First-principles data

At the r2SCAN level, an O atom (bonded to 2 In and 1 Ga; 3.05 Å from the defect) at interstitial H (charge +1; as a hydroxyl; nearest metals In at 2.6 Å, In at 2.7 Å, In at 2.8 Å, Ga at 2.8 Å and Zn at 2.9 Å) in amorphous phase of InGaZnO4 (270 K/ps quench) (remark: not checked against measurements; a learned potential made the glass; includes a lasting rearrangement of the glass; without the cell's charged background, about 0.2 eV higher per unit of positive charge; with the core hole its sign may differ) shows an O 1s BE shift (initial state only) vs. mean O BE of the defect-free film of -0.38 eV and an O 1s binding energy shift in the initial-state approximation, relative to the same atom without the defect of 0.07 eV.